First-principles data

Crystal & Symmetry & Method & Result \\
\hline
Sr₂PdCu₂ & C2/m & r2SCAN meta-GGA & mean Bader effective charge QB of Sr 1.32 e; mean Bader effective charge QB of Pd -1.16 e; mean Bader effective charge QB of Cu -0.74 e \\
type-I clathrate Ba₄Au₃Si₂₀ & - & r2SCAN meta-GGA & mean Bader effective charge QB of Ba 1.36 e; mean Bader effective charge QB of Au -1.17 e; mean Bader effective charge QB of Si -0.10 e \\
Cu₆ZnAl₅ & Immm & r2SCAN meta-GGA & mean Bader effective charge QB of Cu -1.29 e; mean Bader effective charge QB of Zn 0.13 e; mean Bader effective charge QB of Al 1.52 e \\
AgSe₄ & P2₁/c & r2SCAN+rVV10 & mean Bader effective charge QB of Ag 0.39 e; mean Bader effective charge QB of Se -0.10 e \\